Simulation summary

r2SCAN + one-dimensional multiphonon theory with HSE06 coupling gives the hydrogen–vacancy complex (H_i–Vac_O) in low quartz (silica) (total spin moment of 0 μB in the +1 charge state and 1 μB in the 0 charge state) (remark: one charge is never the lowest (negative U); one vibration describes it poorly; such values missed their lab check badly, and real capture can be far faster) a hole capture cross-section σp at 300 K via direct multiphonon emission, defect charge q = 0 before capture of 1.4e-20 cm².
HISS + one-dimensional multiphonon theory with HSE06 coupling gives silicon replacing hafnium in hafnium oxide (space group Pca21) (total spin moment of 1 μB in the +1 charge state and 0 μB in the 0 charge state) (remark: the carrier changes its orbital on the way; from an extrapolated curve; near or past the s-wave limit, so it only shows fast capture; such values missed their lab check badly, and real capture can be far faster) a hole capture cross-section σp at 300 K via direct multiphonon emission, defect charge q = 0 before capture of 1.5e-14 cm².
HISS + one-dimensional multiphonon theory with HSE06 coupling predicts that rhenium replacing tin in rutile tin dioxide (space group P42/mnm) (total spin moment of 2 μB in the +1 charge state and 3 μB in the 0 charge state) (remark: other routes probably dominate; depends on where the coupling is taken; such values missed their lab check badly, and real capture can be far faster) has a σn (direct multiphonon, 300 K, q = +1) of 8.2e-18 cm².
HISS + one-dimensional multiphonon theory with HSE06 coupling predicts that lead replacing zinc in wurtzite zinc oxide (space group P63mc) (total spin moment of 1 μB in the +1 charge state and 0 μB in the 0 charge state) (remark: other routes probably dominate; depends on where the coupling is taken; such values missed their lab check badly, and real capture can be far faster) has a hole capture cross-section σp at 300 K via direct multiphonon emission, defect charge q = 0 before capture of 5.4e-21 cm².
HSE06 + one-dimensional multiphonon theory predicts that the vacancy–iron complex (Vac_N–Fe_Ga) in wurtzite gallium nitride (space group P63mc) (total spin moment of 5 μB in the +1 charge state and 4 μB in the 0 charge state) (remark: other routes probably dominate; such values missed their lab check badly, and real capture can be far faster) has a hole capture cross-section σp at 300 K via direct multiphonon emission, defect charge q = 0 before capture of 1.7e-21 cm², a hole capture cross-section σp at 150 K via direct multiphonon emission, defect charge q = 0 before capture of 4.2e-22 cm², a hole capture cross-section σp at 450 K via direct multiphonon emission, defect charge q = 0 before capture of 7.5e-21 cm², a hole trapping coefficient at 300 K via direct multiphonon emission, trap charge state 0 prior to capture of 1.7e-14 cm³/s and an apparent activation energy Eσ for hole capture at charge 0, from the cross-section near 300 K of 0.08 eV.
r2SCAN + one-dimensional multiphonon theory with HSE06 coupling predicts that Fe on Ti's site in anatase TiO2 (space group I41/amd) (net spin 3 μB at charge +1 and 4 μB at charge 0) (remark: the same atoms are lower as another defect; from an extrapolated curve; other routes probably dominate; such values missed their lab check badly, and real capture can be far faster) has a σn (direct multiphonon, 300 K, q = +1) of 1.1e-19 cm².
r2SCAN + one-dimensional multiphonon theory with HSE06 coupling predicts that the vacancy–aluminum complex (Vac_Ga–Al_Ga) in IGZO (space group P2/m) (no cation disorder, net spin moment per supercell 1 μB in charge state 0 and 0 μB in charge state -1) (remark: the spin is unsure; one charge is never the lowest (negative U); the carrier changes its orbital on the way; such values missed their lab check badly, and real capture can be far faster) has a σn (direct multiphonon, 300 K, q = 0) of 5e-16 cm².
DD-r2SCAN + one-dimensional multiphonon theory with HSE06 coupling gives C on O's site in hexagonal La2O3 (space group P-3m1) (net spin 1 μB at charge +3 and 2 μB at charge +2, in a metastable form at charge +3) (remark: one charge is never the lowest (negative U); the host also self-traps holes; from an extrapolated curve; such values missed their lab check badly, and real capture can be far faster) a hole capture cross-section σp at 300 K via direct multiphonon emission, defect charge q = +2 before capture of 1.1e-21 cm².
HSE06 + one-dimensional multiphonon theory gives the hydrogen–tungsten complex (H_i–W_Hf) in ordered Hf0.5Zr0.5O2 (space group Pc) (M_tot = 2 μ_B at q = +1, M_tot = 1 μ_B at q = 0, metastable state at q = +1) (remark: a lower electronic state was found; one vibration describes it poorly; the host also self-traps holes; such values missed their lab check badly, and real capture can be far faster) a hole capture cross-section σp at 300 K via direct multiphonon emission, defect charge q = 0 before capture of 4.2e-17 cm², a hole capture cross-section σp at 150 K via direct multiphonon emission, defect charge q = 0 before capture of 5.4e-17 cm², a hole capture cross-section σp at 450 K via direct multiphonon emission, defect charge q = 0 before capture of 4.1e-17 cm², a hole trapping coefficient at 300 K via direct multiphonon emission, trap charge state 0 prior to capture of 3.1e-10 cm³/s and an apparent activation energy Eσ for hole capture at charge 0, from the cross-section near 300 K of 0.00 eV.
r2SCAN + one-dimensional multiphonon theory with HSE06 coupling gives the vacancy–gallium complex (Vac_As–Ga_As) in zinc-blende gallium arsenide (M_tot = 0 μ_B at q = +1, M_tot = 1 μ_B at q = 0, metastable state at q = 0) (remark: near or past the s-wave limit, so it only shows fast capture; depends on where the coupling is taken; such values missed their lab check badly, and real capture can be far faster) a hole capture cross-section σp at 300 K via direct multiphonon emission, defect charge q = 0 before capture of 1.4e-13 cm².
r2SCAN + one-dimensional multiphonon theory with HSE06 coupling predicts that zinc replacing zirconium in monoclinic zirconia (total spin moment of 1 μB in the -1 charge state and 0 μB in the -2 charge state) (remark: one charge is never the lowest (negative U); the host also self-traps holes; from an extrapolated curve; other routes probably dominate; such values missed their lab check badly, and real capture can be far faster) has a hole capture cross-section σp at 300 K via direct multiphonon emission, defect charge q = -2 before capture of 2.8e-15 cm².
r2SCAN + one-dimensional multiphonon theory with HSE06 coupling predicts that rhodium replacing silicon in beta-silicon carbide (total spin moment of 0 μB in the +1 charge state and 1 μB in the 0 charge state) (remark: from an extrapolated curve; such values missed their lab check badly, and real capture can be far faster) has a σn (direct multiphonon, 300 K, q = +1) of 1.2e-13 cm².
r2SCAN + one-dimensional multiphonon theory with HSE06 coupling predicts that the vacancy–nitrogen complex (Vac_O–N_O) in alpha-alumina (space group R-3c) (M_tot = 1 μ_B at q = +2, M_tot = 0 μ_B at q = +1, metastable state at q = +1) (remark: depends on where the coupling is taken; such values missed their lab check badly, and real capture can be far faster) has a hole capture cross-section σp at 300 K via direct multiphonon emission, defect charge q = +1 before capture of 8.6e-18 cm².
r2SCAN + one-dimensional multiphonon theory with HSE06 coupling gives molybdenum replacing titanium in antiferrodistortive strontium titanate (total spin moment of 1 μB in the +1 charge state and 2 μB in the 0 charge state) (remark: the carrier changes its orbital on the way; depends on the cell's size; may include a distortion of the host itself; such values missed their lab check badly, and real capture can be far faster) a σn (direct multiphonon, 300 K, q = +1) of 4.8e-15 cm².
HISS + one-dimensional multiphonon theory with HSE06 coupling predicts that a boron-on-nitrogen antisite in h-boron nitride (space group P63/mmc) (total spin moment of 0 μB in the 0 charge state and 1 μB in the -1 charge state) (remark: other routes probably dominate; depends on where the coupling is taken; such values missed their lab check badly, and real capture can be far faster) has a σn (direct multiphonon, 300 K, q = 0) of 2.4e-24 cm².
DD-r2SCAN + one-dimensional multiphonon theory with HSE06 coupling predicts that silver replacing indium in bixbyite indium oxide (6-fold O-coordinated In site, mean distance 2.19 Å, total magnetic moment 0 μB for q = 0 and 1 μB for q = -1) (remark: the host also self-traps holes; other routes probably dominate; such values missed their lab check badly, and real capture can be far faster) has a hole capture cross-section σp at 300 K via direct multiphonon emission, defect charge q = -1 before capture of 9.6e-19 cm².
r2SCAN + one-dimensional multiphonon theory with HSE06 coupling gives the hydrogen–beryllium complex (H_i–Be_Al) in w-aluminum nitride (total spin moment of 1 μB in the -1 charge state and 0 μB in the -2 charge state) (remark: one charge is never the lowest (negative U); the pair isn't bound at some charges; from an extrapolated curve; other routes probably dominate; depends on where the coupling is taken; such values missed their lab check badly, and real capture can be far faster) a hole capture cross-section σp at 300 K via direct multiphonon emission, defect charge q = -2 before capture of 4e-17 cm².
HSE06 + one-dimensional multiphonon theory gives the vacancy–hafnium complex (Vac_N–Hf_Si) in β-silicon nitride (3-fold Si-coordinated N site, mean distance 1.74 Å, total magnetic moment 1 μB for q = -2 and 0 μB for q = -3) (remark: the repulsion is overstated; such values missed their lab check badly, and real capture can be far faster) a σn (direct multiphonon, 300 K, q = -2) of 1.9e-21 cm², a σn (direct multiphonon, 150 K, q = -2) of 3.8e-23 cm², a σn (direct multiphonon, 450 K, q = -2) of 1.3e-20 cm², a Cn (300 K, direct multiphonon capture, defect charge q = -2 before capture) of 2.6e-14 cm³/s and an activation energy of the electron capture cross-section near 300 K, charge state -2 of 0.13 eV.